| crystal | case | functional | remark | result |
|---|---|---|---|---|
| HfO2 in the polar orthorhombic Pca2_1 structure with Sr replacing 3.12% of the cations and O vacancies on 1.56% (compensating) and 3.12% (uncompensated) of the O sites | stress-free, one quasi-random Hf31SrO61 cell, uniform polarization reversal with oxygen crossing the cation planes, through Pbcm | HSE06 on r2SCAN+rVV10 geometries | not checked against measurements | switching barrier 191.4 meV per formula unit |
| polar orthorhombic (Pca21) Hf0.5Zr0.5O2 with Mg on 6.25% of the cation sites and Ta on 12.5% of the cation sites | stress-free, one quasi-random Hf13Zr13Ta4Mg2O64 cell, lowest unconstrained path found for polarization reversal in 32 formula units | PBEsol | not checked against measurements | switching barrier 43.5 meV per formula unit |
| polar orthorhombic (Pca21) HfO2 with Y on 12.5% of the cation sites, Ti on 6.25% of the cation sites and compensating vacancies on 3.12% of the O sites | stress-free, one quasi-random Hf26Y4Ti2O62 cell, uniform polarization reversal with the polar and spacer layers swapping roles | r²SCAN | not checked against measurements; the polar phase is strongly distorted | switching barrier 55.3 meV per formula unit; energy of the reversed state relative to the start, with the dopants left in place 47.1 meV per formula unit; spontaneous polarization (half the charge switched along c) 37.8 μC/cm² |
| polar orthorhombic (Pca21) ZrO2 with La on 3.12% of the cation sites and V on 3.12% of the cation sites | stress-free, one quasi-random Zr30LaVO64 cell, uniform polarization reversal with the polar and spacer layers swapping roles | r²SCAN | not checked against measurements | switching barrier 22.4 meV per formula unit; energy of the reversed state relative to the start, with the dopants left in place -0.4 meV per formula unit; spontaneous polarization (half the charge switched along c) 44.6 μC/cm² |
| wurtzite AlN co-doped with Li (4.17% of cation sites) and Ta (4.17% of cation sites) | stress-free, one quasi-random Al44Li2Ta2N48 cell, uniform polarization reversal through the layered hexagonal structure | HSE06 on r2SCAN+rVV10 geometries | not checked against measurements | switching barrier 156.4 meV per formula unit |
| wurtzite AlN with Ca on 12.5% of the cation sites and Sn on 12.5% of the cation sites | stress-free, one quasi-random Al36Ca6Sn6N48 cell, uniform polarization reversal through the layered hexagonal structure | r²SCAN | not checked against measurements | switching barrier 251.2 meV per formula unit; energy of the reversed state relative to the start, with the dopants left in place -9.6 meV per formula unit; spontaneous polarization (half the charge switched along c) 122.5 μC/cm² |
| wurtzite-type AlN containing Zr at 6.25% of cation sites and charge-balancing cation vacancies at 2.08% of cation sites | (0001) film at -2% biaxial strain, one quasi-random Al44Zr3N48 cell, uniform polarization reversal through the layered hexagonal structure | HSE06 on r2SCAN+rVV10 geometries | not checked against measurements | switching barrier 467.2 meV per formula unit |
| polar orthorhombic Hf0.5Zr0.5O2 (space group 29) with cation-site Sr at 3.12% and compensating O vacancies on 1.56% of the O sublattice | (001) film at -3% biaxial strain, one quasi-random Zr16Hf15SrO63 cell, uniform polarization reversal through the tetragonal structure | r²SCAN | not checked against measurements | switching barrier 59.0 meV per formula unit; energy of the reversed state relative to the start, with the dopants left in place 37.8 meV per formula unit; spontaneous polarization (half the charge switched along c) 55.0 μC/cm² |
| wurtzite GaN co-doped with Ca (16.7% of cation sites) and Zr (16.7% of cation sites) | (0001) film at +2% biaxial strain, one quasi-random Ga32Ca8Zr8N48 cell, uniform polarization reversal through the layered hexagonal structure | LDA | not checked against measurements | switching barrier 227.9 meV per formula unit; energy of the reversed state relative to the start, with the dopants left in place -4.3 meV per formula unit; spontaneous polarization (half the charge switched along c) 103.7 μC/cm² |
| polar orthorhombic ZrO2 (space group 29) with cation-site La at 6.25% and compensating O vacancies on 1.56% of the O sublattice | (111) film at -1% biaxial strain, one quasi-random Zr30La2O63 cell, uniform polarization reversal through the tetragonal structure | r²SCAN | not checked against measurements | switching barrier 47.7 meV per formula unit; energy of the reversed state relative to the start, with the dopants left in place 42.1 meV per formula unit; spontaneous polarization (half the charge switched along c) 44.4 μC/cm² |
| polar orthorhombic ZrO2 (space group 29) with cation-site Ga at 6.25% and compensating O vacancies on 1.56% of the O sublattice | (001) film at +3% biaxial strain, one quasi-random Zr30Ga2O63 cell, lowest unconstrained path found for polarization reversal in 32 formula units | r2SCAN+rVV10 | not checked against measurements; the polar phase is strongly distorted | switching barrier 53.2 meV per formula unit |
| polar orthorhombic (Pca21) HfO2 with Al on 6.25% of the cation sites and Mo on 3.12% of the cation sites | stress-free, one quasi-random Hf29Al2MoO64 cell, lowest unconstrained path found for polarization reversal in 32 formula units | HSE06 on r2SCAN+rVV10 geometries | not checked against measurements; the saddle is unconfirmed | switching barrier 26.3 meV per formula unit |
| polar orthorhombic (Pca21) HfO2 with N on 3.12% of the anion sites and F on 3.12% of the anion sites | stress-free, Hf32O60N2F2 cell, uniform polarization reversal through the tetragonal structure | r2SCAN+rVV10 | not checked against measurements; the tetragonal structure is distorted | switching barrier 87.1 meV per formula unit; energy of the reversed state relative to the start, with the dopants left in place -0.1 meV per formula unit; spontaneous polarization (half the charge switched along c) 50.9 μC/cm² |
| wurtzite GaN with Mg on 16.7% of the cation sites and Si on 16.7% of the cation sites | (0001) film at +2% biaxial strain, one quasi-random Ga32Mg8Si8N48 cell, uniform polarization reversal through the layered hexagonal structure | PBEsol | not checked against measurements | switching barrier 405.1 meV per formula unit; energy of the reversed state relative to the start, with the dopants left in place 2.9 meV per formula unit; spontaneous polarization (half the charge switched along c) 126.2 μC/cm² |
| wurtzite AlN co-doped with Zn (16.7% of cation sites) and Hf (16.7% of cation sites) | (0001) film at -2% biaxial strain, one quasi-random Al32Zn8Hf8N48 cell, lowest unconstrained path found for polarization reversal in 48 formula units | r²SCAN | not checked against measurements | switching barrier 69.6 meV per formula unit |
| wurtzite-type ZnO containing Ti at 4.17% of cation sites and charge-balancing cation vacancies at 4.17% of cation sites | stress-free, one quasi-random Zn44Ti2O48 cell, lowest unconstrained path found for polarization reversal in 48 formula units | HSE06 on r2SCAN+rVV10 geometries | not checked against measurements | switching barrier 34.2 meV per formula unit |
| wz-ZnO with a cation-site Be concentration of 8.33% | (0001) film at +3% biaxial strain, one quasi-random Zn44Be4O48 cell, lowest unconstrained path found for polarization reversal in 48 formula units | r²SCAN | not checked against measurements | switching barrier 45.8 meV per formula unit |
| polar Pca2₁ phase of HfO2 with 12.5 cat.% Ti | (111) film at 0% biaxial strain, one quasi-random Hf28Ti4O64 cell, uniform polarization reversal through the tetragonal structure | r²SCAN | not checked against measurements; the tetragonal structure is distorted | switching barrier 54.8 meV per formula unit; energy of the reversed state relative to the start, with the dopants left in place 3.3 meV per formula unit; spontaneous polarization (half the charge switched along c) 50.9 μC/cm² |
| polar orthorhombic (Pca21) HfO2 with Ca on 6.25% of the cation sites and Ta on 12.5% of the cation sites | stress-free, one quasi-random Hf26Ta4Ca2O64 cell, uniform polarization reversal with oxygen crossing the cation planes, through Pbcm | LDA | not checked against measurements | switching barrier 152.8 meV per formula unit; energy of the reversed state relative to the start, with the dopants left in place 2.6 meV per formula unit; spontaneous polarization (half the charge switched along c) 68.0 μC/cm² |
| polar orthorhombic (Pca21) ZrO2 with Mg on 6.25% of the cation sites and W on 6.25% of the cation sites | stress-free, one quasi-random Zr28Mg2W2O64 cell, uniform polarization reversal through the tetragonal structure | r2SCAN+rVV10 | not checked against measurements | switching barrier 31.1 meV per formula unit; energy of the reversed state relative to the start, with the dopants left in place -2.2 meV per formula unit; spontaneous polarization (half the charge switched along c) 52.7 μC/cm² |
| polar orthorhombic ZrO2 (space group 29) with cation-site Tb at 6.25% and compensating O vacancies on 1.56% of the O sublattice | stress-free, one quasi-random Zr30Tb2O63 cell, uniform polarization reversal with the polar and spacer layers swapping roles | r2SCAN+rVV10 | not checked against measurements | switching barrier 20.5 meV per formula unit; energy of the reversed state relative to the start, with the dopants left in place 6.0 meV per formula unit; spontaneous polarization (half the charge switched along c) 47.9 μC/cm² |
| polar orthorhombic (Pca21) HfO2 with Gd on 6.25% of the cation sites and compensating vacancies on 1.56% of the O sites | (001) film at +1% biaxial strain, one quasi-random Hf30Gd2O63 cell, uniform polarization reversal with the polar and spacer layers swapping roles | LDA | not checked against measurements | switching barrier 43.7 meV per formula unit; energy of the reversed state relative to the start, with the dopants left in place 16.9 meV per formula unit; spontaneous polarization (half the charge switched along c) 48.7 μC/cm² |
| wurtzite AlN with Ca on 16.7% of the cation sites and Ti on 16.7% of the cation sites | (0001) film at +3% biaxial strain, one quasi-random Al32Ca8Ti8N48 cell, lowest unconstrained path found for polarization reversal in 48 formula units | r²SCAN | not checked against measurements | switching barrier 38.0 meV per formula unit |
| polar orthorhombic (Pca21) HfO2 with Y on 6.25% of the cation sites and Ta on 6.25% of the cation sites | (001) film at -2% biaxial strain, one quasi-random Hf28Y2Ta2O64 cell, uniform polarization reversal with oxygen crossing the cation planes, through Pbcm | HSE06 on r2SCAN+rVV10 geometries | not checked against measurements | switching barrier 161.5 meV per formula unit |
| wurtzite ZnO with Be on 25% of the cation sites | (0001) film at 0% biaxial strain, one quasi-random Zn36Be12O48 cell, uniform polarization reversal through the layered hexagonal structure | r2SCAN+rVV10 | not checked against measurements | switching barrier 235.7 meV per formula unit; energy of the reversed state relative to the start, with the dopants left in place -3.1 meV per formula unit; spontaneous polarization (half the charge switched along c) 92.6 μC/cm² |
| polar orthorhombic Hf0.5Zr0.5O2 (space group 29) with cation-site Ag at 6.25% and compensating O vacancies on 4.69% of the O sublattice | stress-free, one quasi-random Hf15Zr15Ag2O61 cell, lowest unconstrained path found for polarization reversal in 32 formula units | HSE06 on r2SCAN+rVV10 geometries | not checked against measurements; its saddle is one of uniform reversal | switching barrier 11.0 meV per formula unit |
| wurtzite AlN with Li on 12.5% of the cation sites and Hf on 25% of the cation sites | stress-free, one quasi-random Al30Hf12Li6N48 cell, uniform polarization reversal through the layered hexagonal structure | HSE06 on r2SCAN+rVV10 geometries | not checked against measurements | switching barrier 38.1 meV per formula unit |
| wurtzite AlN co-doped with Sr (8.33% of cation sites) and Ge (8.33% of cation sites) | stress-free, one quasi-random Al40Sr4Ge4N48 cell, uniform polarization reversal through the layered hexagonal structure | LDA | not checked against measurements | switching barrier 275.5 meV per formula unit; energy of the reversed state relative to the start, with the dopants left in place 5.2 meV per formula unit; spontaneous polarization (half the charge switched along c) 131.6 μC/cm² |
| polar orthorhombic HfO2 (space group 29) with cation-site Sc at 12.5% and compensating O vacancies on 3.12% of the O sublattice | (001) film at 0% biaxial strain, one quasi-random Hf28Sc4O62 cell, uniform polarization reversal through the tetragonal structure | r²SCAN | not checked against measurements; the tetragonal structure is distorted | switching barrier 59.8 meV per formula unit; energy of the reversed state relative to the start, with the dopants left in place 23.4 meV per formula unit; spontaneous polarization (half the charge switched along c) 41.8 μC/cm² |
| HfO2, polar orthorhombic Pca21 structure, O sublattice 3.12% vacant with no charge compensation | (111) film at 0% biaxial strain, Hf32O62 cell, uniform polarization reversal through the tetragonal structure | r2SCAN+rVV10 | not checked against measurements | switching barrier 82.2 meV per formula unit; energy of the reversed state relative to the start, with the dopants left in place 0.0 meV per formula unit; spontaneous polarization (half the charge switched along c) 55.3 μC/cm²; spontaneous polarization (normal to the film) 32.3 μC/cm² |
| polar orthorhombic ZrO2 (space group 29) with cation-site Er at 6.25% and compensating O vacancies on 1.56% of the O sublattice | (001) film at +2% biaxial strain, one quasi-random Zr30Er2O63 cell, uniform polarization reversal with oxygen crossing the cation planes, through Pbcm | PBEsol | not checked against measurements | switching barrier 142.4 meV per formula unit; energy of the reversed state relative to the start, with the dopants left in place 2.8 meV per formula unit; spontaneous polarization (half the charge switched along c) 68.7 μC/cm² |
| polar orthorhombic (Pca21) Hf0.5Zr0.5O2 with Mg on 3.12% of the cation sites and compensating vacancies on 1.56% of the O sites | (001) film at +1% biaxial strain, one quasi-random Zr16Hf15MgO63 cell, uniform polarization reversal with the polar and spacer layers swapping roles | HSE06 on r2SCAN+rVV10 geometries | not checked against measurements; may be too low, as this method's own top may lie elsewhere | switching barrier 25.5 meV per formula unit |